## Ru in P6₃/mmc, ordered alloy with rhenium at a site fraction x = 1/16 on the ruthenium sublattice, P6̄m2 Ru₁₅Re simulation cell, zero net charge
PBEsol results
mean lattice parameter ⟨a⟩ (host-cell basis): 2.696 Å
average lattice constant ⟨c⟩ in terms of the host cell: 4.259 Å